First-principles data

MnGeO4 [Cmmm] by r²SCAN+U -> ρ_calc 5.70 g/cm³, formation energy with respect to competing phases 0 meV/atom
LiBiSe2 [P3m1, No. 156] by r²SCAN+rVV10 -> calculated Eg 1.6 eV